Computed values

At the DFT-HSE06 level, SrMgAgAl2 [Imm2, #44] (remark: doubtful: it includes the strain energy of another functional's geometry) shows an E_form of -0.23 eV/atom.
According to DFT-PBEsol, a (110)-oriented surface of CuSbTe [Pnma, #62] (8.2 Å film) has an average distance from each atom to its closest neighbor of 2.516 Å, a geometric slab thickness excluding atomic radii of 7.009 Å and a shortest interatomic distance of 2.454 Å.
According to MACE-MPA-0 (machine-learned potential), Fe6Ge2P [P-62m, #189] has an E_form of -0.20 eV/atom.
At the HISS level, a sheet of SrPb2O2Cl2 [C2/m] (3 layers) shows a theoretical bandgap of 3.96 eV.